nickel (Ni) in Fm-3m, point defect I_i, ferromagnetic, another low site, I takes a site of Ni and pushes that atom out, I next to 12 Ni, host Ni displaced off the lattice sites, 0.36 Å from the nearest ideal Ni site by PBEsol on rescaled RPBE geometries (remark: not checked against measurements; the lowest interstitial has a host atom off its site, which may take a high barrier to reach; the small cell strains the interstitial, raising its energy) -> relative site energy vs. the RPBE ground-state site (I next to 12 Ni, Ni host atoms moved off lattice sites), ZPE not included 0.16 eV
titanium disilicide (TiSi2) in Cmcm, point defect S_i, another low site, S next to 2 Si and 3 Ti, host Si displaced off the lattice sites, 1.13 Å from the nearest ideal Si site by r²SCAN+rVV10 on rescaled r²SCAN geometries (remark: not checked against measurements) -> energy relative to the most stable r2SCAN site (S with 3 Si and 2 Ti neighbors) excluding zero-point energy 0.04 eV